Task: estimate the r2SCAN with a full core hole result for an O atom (neighbours Ga at 1.85 Å (which has 4 O), In at 2.10 Å (4 O), In at 2.49 Å (6 O)) in amorphous InGaZnO_x (In/Ga/Zn molar ratio 4/1/1) (melt-quench model no. 7, without defects, 1 eV smearing, energy calibration from the experimental ZnO peak position) (remark: such values missed their lab check; a learned potential made the glass).
Answer: rising-edge energy at 0.25 Mb in the O K-edge absorption spectrum 531.52 eV, absorption-weighted mean photon energy ⟨E⟩ at the O K edge from 528 to 548 eV 538.13 eV, energy position of peak 1 of 4 in the O K-edge X-ray absorption near-edge structure 533.2 eV, O K-edge NEXAFS peak energy (2nd peak out of 4) 536.4 eV, photon energy at the 3rd of 4 O K-edge absorption maxima 540.6 eV and 4th peak energy in O K-XANES (of 4 peaks) 543.8 eV

Q: What does r2SCAN with half a core hole give for an O atom (neighbours Ga at 1.84 Å (which has 4 O), In at 2.08 Å (5 O), In at 2.18 Å (5 O)) in a-InGaZnO4 (low density, 5.24 g/cc) (melt-quench model no. 6, without defects, 1 eV smearing, energy calibration from the experimental ZnO peak position) (remark: such values missed their lab check; a learned potential made the glass)?
A: The rising-edge energy at 0.25 Mb in the O K-edge absorption spectrum is 531.91 eV, the absorption-weighted mean photon energy ⟨E⟩ at the O K edge from 528 to 548 eV is 538.52 eV, the energy position of peak 1 of 2 in the O K-edge X-ray absorption near-edge structure is 533.8 eV and the O K-edge NEXAFS peak energy (2nd peak out of 2) is 536.8 eV.

Task: estimate the LAK with a full core hole on r2SCAN geometries result for an O atom (neighbours Ga at 1.89 Å (which has 4 O), Ga at 1.93 Å (4 O), In at 2.30 Å (6 O), In at 2.32 Å (5 O)) in amorphous indium-gallium oxide (3:1 In:Ga) (melt-quench model no. 6, without defects, 1 eV smearing, energy calibration from the experimental ZnO peak position) (remark: such values missed their lab check; a learned potential made the glass).
Answer: rising-edge energy at 0.25 Mb in the O K-edge absorption spectrum 532.94 eV, absorption-weighted mean photon energy ⟨E⟩ at the O K edge from 528 to 548 eV 538.27 eV, energy position of peak 1 of 2 in the O K-edge X-ray absorption near-edge structure 534.9 eV and O K-edge NEXAFS peak energy (2nd peak out of 2) 546.3 eV

Task: estimate the r2SCAN with a full core hole result for an O atom (of a hydroxyl; neighbours Ga at 1.90 Å (which has 4 O), In at 2.61 Å (6 O); H at 0.984 Å; 0.98 Å from the defect) at interstitial H (charge +1; as a hydroxyl; nearest metals Ga at 2.4 Å, In at 2.6 Å, In at 2.7 Å, In at 2.8 Å and In at 3.1 Å) in amorphous InGaZnO_x (In/Ga/Zn molar ratio 2/1/3) (broadened by 1 eV, energy scale aligned to the experimental peak of ZnO) (remark: such values missed their lab check; a learned potential made the glass).
Answer: rising-edge energy at 0.25 Mb in the O K-edge absorption spectrum 533.05 eV, absorption-weighted mean photon energy ⟨E⟩ at the O K edge from 528 to 548 eV 539.19 eV, energy position of peak 1 of 3 in the O K-edge X-ray absorption near-edge structure 537.1 eV, O K-edge NEXAFS peak energy (2nd peak out of 3) 539.4 eV and photon energy at the 3rd of 3 O K-edge absorption maxima 546.5 eV

Task: estimate the r2SCAN with half a core hole result for an O atom (neighbours Zn at 1.98 Å (which has 4 O), Zn at 1.99 Å (4 O), Zn at 2.01 Å (4 O), In at 2.18 Å (3 O); 1.54 Å from the defect) at an O vacancy (charge 0; the missing O was bonded to 1 In, 1 Ga and 2 Zn; nearest metals In at 1.6 Å, Ga at 1.9 Å, Zn at 2.1 Å, Zn at 2.1 Å and Zn at 3.5 Å) in amorphous InGaZnO_x (In/Ga/Zn molar ratio 1/3/6) (broadened by 1 eV, energy scale aligned to the experimental peak of ZnO) (remark: such values missed their lab check; a learned potential made the glass).
Answer: rising-edge energy at 0.25 Mb in the O K-edge absorption spectrum 531.58 eV, absorption-weighted mean photon energy ⟨E⟩ at the O K edge from 528 to 548 eV 538.67 eV, energy position of peak 1 of 3 in the O K-edge X-ray absorption near-edge structure 535.2 eV, O K-edge NEXAFS peak energy (2nd peak out of 3) 541.7 eV and photon energy at the 3rd of 3 O K-edge absorption maxima 544.3 eV

Q: What does r2SCAN with half a core hole give for an O atom (neighbours Zn at 2.01 Å (which has 4 O), In at 2.03 Å (4 O), In at 2.17 Å (6 O), In at 2.23 Å (6 O); 3.92 Å from the defect) at an O vacancy (charge +2; the missing O was bonded to 3 In and 1 Zn; nearest metals In at 2.3 Å, Zn at 2.4 Å, In at 2.7 Å, In at 2.8 Å and In at 3.0 Å) in amorphous indium-zinc oxide (2:1 In:Zn) (broadened by 1 eV, energy scale aligned to the experimental peak of ZnO) (remark: such values missed their lab check; a learned potential made the glass; includes a lasting rearrangement of the glass)?
A: The rising-edge energy at 0.25 Mb in the O K-edge absorption spectrum is 531.43 eV, the absorption-weighted mean photon energy ⟨E⟩ at the O K edge from 528 to 548 eV is 538.49 eV, the energy position of peak 1 of 3 in the O K-edge X-ray absorption near-edge structure is 534.7 eV, the O K-edge NEXAFS peak energy (2nd peak out of 3) is 537.5 eV and the photon energy at the 3rd of 3 O K-edge absorption maxima is 540.9 eV.

Task: estimate the r2SCAN with half a core hole result for the mean spectrum of 8 random O atoms in amorphous Ga-Zn oxide (Ga:Zn = 1:5) (defect-free, quenched sample 6, 1 eV broadening, energy scale calibrated to ZnO's measured peak) (remark: such values missed their lab check; a learned potential made the glass).
Answer: rising-edge energy at 0.25 Mb in the O K-edge absorption spectrum 532.12 eV, absorption-weighted mean photon energy ⟨E⟩ at the O K edge from 528 to 548 eV 538.80 eV and oxygen K-shell absorption peak energy Ep (only peak) 535.4 eV

Task: estimate the r2SCAN with half a core hole result for an O atom (neighbours Ga at 1.86 Å (which has 4 O), In at 2.02 Å (4 O), In at 2.34 Å (5 O); 1.7 Å from the defect) at an O vacancy (charge +2; the missing O was bonded to 2 In and 1 Ga; nearest metals In at 1.6 Å, Ga at 2.6 Å, In at 2.6 Å, Ga at 3.1 Å and Ga at 3.6 Å) in amorphous indium-gallium oxide (1:2 In:Ga) (broadened by 1 eV, energy scale aligned to the experimental peak of ZnO) (remark: such values missed their lab check; a learned potential made the glass; includes a lasting rearrangement of the glass).
Answer: rising-edge energy at 0.25 Mb in the O K-edge absorption spectrum 531.13 eV, absorption-weighted mean photon energy ⟨E⟩ at the O K edge from 528 to 548 eV 538.54 eV, energy position of peak 1 of 3 in the O K-edge X-ray absorption near-edge structure 532.4 eV, O K-edge NEXAFS peak energy (2nd peak out of 3) 535.1 eV and photon energy at the 3rd of 3 O K-edge absorption maxima 542.1 eV

Task: estimate the LAK with a full core hole on r2SCAN geometries result for an O atom (neighbours Zn at 1.87 Å (which has 4 O), Zn at 1.97 Å (4 O), In at 2.03 Å (5 O); 3.18 Å from the defect) at an O vacancy (charge +2; the missing O was bonded to 2 In and 2 Zn; nearest metals In at 2.0 Å, In at 2.2 Å, Zn at 2.7 Å, Zn at 3.2 Å and Zn at 3.7 Å) in amorphous InGaZnO_x (In/Ga/Zn molar ratio 1/3/2) (broadened by 1 eV, energy scale aligned to the experimental peak of ZnO) (remark: such values missed their lab check; a learned potential made the glass).
Answer: rising-edge energy at 0.25 Mb in the O K-edge absorption spectrum 531.05 eV, absorption-weighted mean photon energy ⟨E⟩ at the O K edge from 528 to 548 eV 538.42 eV, energy position of peak 1 of 4 in the O K-edge X-ray absorption near-edge structure 533.8 eV, O K-edge NEXAFS peak energy (2nd peak out of 4) 538.1 eV, photon energy at the 3rd of 4 O K-edge absorption maxima 542.0 eV and 4th peak energy in O K-XANES (of 4 peaks) 544.0 eV

Task: estimate the LAK with a full core hole on r2SCAN geometries result for an O atom (neighbours Zn at 1.97 Å (which has 4 O), Zn at 2.10 Å (5 O), In at 2.10 Å (6 O), In at 2.15 Å (5 O)) in amorphous InGaZnO_x (In/Ga/Zn molar ratio 5/1/3) (melt-quench model no. 6, without defects, 1 eV smearing, energy calibration from the experimental ZnO peak position) (remark: such values missed their lab check; a learned potential made the glass).
Answer: rising-edge energy at 0.25 Mb in the O K-edge absorption spectrum 531.64 eV, absorption-weighted mean photon energy ⟨E⟩ at the O K edge from 528 to 548 eV 538.62 eV, energy position of peak 1 of 3 in the O K-edge X-ray absorption near-edge structure 534.2 eV, O K-edge NEXAFS peak energy (2nd peak out of 3) 537.4 eV and photon energy at the 3rd of 3 O K-edge absorption maxima 541.5 eV

Task: estimate the r2SCAN with half a core hole result for an O atom (neighbours Ga at 1.83 Å (which has 4 O), Ga at 1.88 Å (4 O), Ga at 2.14 Å (5 O)) in amorphous indium-gallium oxide (1:5 In:Ga) (melt-quench model no. 2, without defects, 1 eV smearing, energy calibration from the experimental ZnO peak position) (remark: such values missed their lab check; a learned potential made the glass).
Answer: rising-edge energy at 0.25 Mb in the O K-edge absorption spectrum 532.53 eV, absorption-weighted mean photon energy ⟨E⟩ at the O K edge from 528 to 548 eV 539.04 eV, energy position of peak 1 of 2 in the O K-edge X-ray absorption near-edge structure 535.7 eV and O K-edge NEXAFS peak energy (2nd peak out of 2) 538.6 eV

Task: estimate the LAK with a full core hole on r2SCAN geometries result for an O atom (neighbours In at 2.08 Å (which has 6 O), In at 2.16 Å (6 O), In at 2.18 Å (6 O)) in amorphous InGaZnO_x (In/Ga/Zn molar ratio 2/3/1) (melt-quench model no. 1, without defects, 1 eV smearing, energy calibration from the experimental ZnO peak position) (remark: such values missed their lab check; a learned potential made the glass).
Answer: rising-edge energy at 0.25 Mb in the O K-edge absorption spectrum 531.12 eV, absorption-weighted mean photon energy ⟨E⟩ at the O K edge from 528 to 548 eV 537.87 eV, energy position of peak 1 of 2 in the O K-edge X-ray absorption near-edge structure 532.5 eV and O K-edge NEXAFS peak energy (2nd peak out of 2) 536.8 eV

Q: What does r2SCAN with half a core hole give for an O atom (neighbours Zn at 1.99 Å (which has 4 O), In at 2.09 Å (6 O), In at 2.11 Å (5 O), In at 2.43 Å (6 O)) in amorphous indium-zinc oxide (1:2 In:Zn) (melt-quench model no. 7, without defects, 1 eV smearing, energy calibration from the experimental ZnO peak position) (remark: such values missed their lab check; a learned potential made the glass)?
A: The rising-edge energy at 0.25 Mb in the O K-edge absorption spectrum is 531.23 eV, the absorption-weighted mean photon energy ⟨E⟩ at the O K edge from 528 to 548 eV is 538.68 eV, the energy position of peak 1 of 3 in the O K-edge X-ray absorption near-edge structure is 534.5 eV, the O K-edge NEXAFS peak energy (2nd peak out of 3) is 537.9 eV and the photon energy at the 3rd of 3 O K-edge absorption maxima is 545.2 eV.

Q: What does r2SCAN with a full core hole give for an O atom (neighbours Ga at 1.78 Å (which has 3 O), Zn at 1.94 Å (4 O), Zn at 2.05 Å (4 O); 2.56 Å from the defect) at an O vacancy (charge +2; the missing O was bonded to 1 Ga and 2 Zn; nearest metals Zn at 2.1 Å, Zn at 2.1 Å, Ga at 2.5 Å, Zn at 2.9 Å and Zn at 3.3 Å) in amorphous Ga-Zn oxide (Ga:Zn = 1:2) (1 eV broadening, energy scale calibrated to ZnO's measured peak) (remark: such values missed their lab check; a learned potential made the glass; includes a lasting rearrangement of the glass)?
A: The rising-edge energy at 0.25 Mb in the O K-edge absorption spectrum is 531.50 eV, the absorption-weighted mean photon energy ⟨E⟩ at the O K edge from 528 to 548 eV is 538.49 eV, the energy position of peak 1 of 4 in the O K-edge X-ray absorption near-edge structure is 533.1 eV, the O K-edge NEXAFS peak energy (2nd peak out of 4) is 535.1 eV, the photon energy at the 3rd of 4 O K-edge absorption maxima is 540.2 eV and the 4th peak energy in O K-XANES (of 4 peaks) is 544.5 eV.

Q: What does LAK with a full core hole on r2SCAN geometries give for an O atom (neighbours Ga at 1.91 Å (which has 5 O), In at 2.04 Å (5 O), In at 2.13 Å (6 O)) in amorphous indium-gallium oxide (1:1 In:Ga) (melt-quench model no. 6, without defects, 1 eV smearing, energy calibration from the experimental ZnO peak position) (remark: such values missed their lab check; a learned potential made the glass)?
A: The rising-edge energy at 0.25 Mb in the O K-edge absorption spectrum is 531.34 eV, the absorption-weighted mean photon energy ⟨E⟩ at the O K edge from 528 to 548 eV is 538.45 eV, the energy position of peak 1 of 3 in the O K-edge X-ray absorption near-edge structure is 533.3 eV, the O K-edge NEXAFS peak energy (2nd peak out of 3) is 538.6 eV and the photon energy at the 3rd of 3 O K-edge absorption maxima is 543.9 eV.

Task: estimate the r2SCAN with half a core hole result for an O atom (neighbours Ga at 1.82 Å (which has 4 O), Ga at 1.90 Å (4 O), Zn at 2.03 Å (4 O)) in amorphous gallium-zinc oxide (5:1 Ga:Zn) (melt-quench model no. 4, without defects, 1 eV smearing, energy calibration from the experimental ZnO peak position) (remark: such values missed their lab check; a learned potential made the glass).
Answer: rising-edge energy at 0.25 Mb in the O K-edge absorption spectrum 532.66 eV, absorption-weighted mean photon energy ⟨E⟩ at the O K edge from 528 to 548 eV 539.16 eV, energy position of peak 1 of 3 in the O K-edge X-ray absorption near-edge structure 536.2 eV, O K-edge NEXAFS peak energy (2nd peak out of 3) 539.0 eV and photon energy at the 3rd of 3 O K-edge absorption maxima 546.6 eV

Task: estimate the LAK with a full core hole on r2SCAN geometries result for an O atom (neighbours Ga at 1.84 Å (which has 3 O), Zn at 1.86 Å (3 O), Zn at 1.93 Å (4 O); 2.34 Å from the defect) at an O vacancy (charge 0; the missing O was bonded to 2 Ga and 1 Zn; nearest metals Ga at 1.5 Å, Ga at 1.6 Å, Zn at 2.4 Å, Zn at 3.1 Å and Ga at 3.2 Å) in amorphous gallium-zinc oxide (2:1 Ga:Zn) (broadened by 1 eV, energy scale aligned to the experimental peak of ZnO) (remark: such values missed their lab check; a learned potential made the glass).
Answer: rising-edge energy at 0.25 Mb in the O K-edge absorption spectrum 531.67 eV, absorption-weighted mean photon energy ⟨E⟩ at the O K edge from 528 to 548 eV 538.76 eV, energy position of peak 1 of 4 in the O K-edge X-ray absorption near-edge structure 533.9 eV, O K-edge NEXAFS peak energy (2nd peak out of 4) 535.5 eV, photon energy at the 3rd of 4 O K-edge absorption maxima 536.8 eV and 4th peak energy in O K-XANES (of 4 peaks) 541.4 eV

Q: What does r2SCAN with half a core hole give for an O atom (neighbours In at 2.05 Å (which has 6 O), In at 2.14 Å (6 O), In at 2.24 Å (7 O), In at 2.57 Å (6 O)) in amorphous form of In2O3 (melt-quench model no. 6, without defects, 1 eV smearing, energy calibration from the experimental ZnO peak position) (remark: such values missed their lab check; a learned potential made the glass)?
A: The rising-edge energy at 0.25 Mb in the O K-edge absorption spectrum is 531.38 eV, the absorption-weighted mean photon energy ⟨E⟩ at the O K edge from 528 to 548 eV is 538.22 eV, the energy position of peak 1 of 3 in the O K-edge X-ray absorption near-edge structure is 533.4 eV, the O K-edge NEXAFS peak energy (2nd peak out of 3) is 537.5 eV and the photon energy at the 3rd of 3 O K-edge absorption maxima is 539.4 eV.

Q: What does r2SCAN with half a core hole give for an O atom (neighbours In at 2.10 Å (which has 6 O), In at 2.12 Å (5 O), In at 2.21 Å (6 O), Ga at 2.29 Å (5 O)) in amorphous indium-gallium oxide (2:1 In:Ga) (melt-quench model no. 5, without defects, 1 eV smearing, energy calibration from the experimental ZnO peak position) (remark: such values missed their lab check; a learned potential made the glass)?
A: The rising-edge energy at 0.25 Mb in the O K-edge absorption spectrum is 531.39 eV, the absorption-weighted mean photon energy ⟨E⟩ at the O K edge from 528 to 548 eV is 538.78 eV, the energy position of peak 1 of 4 in the O K-edge X-ray absorption near-edge structure is 533.7 eV, the O K-edge NEXAFS peak energy (2nd peak out of 4) is 536.3 eV, the photon energy at the 3rd of 4 O K-edge absorption maxima is 539.5 eV and the 4th peak energy in O K-XANES (of 4 peaks) is 547.4 eV.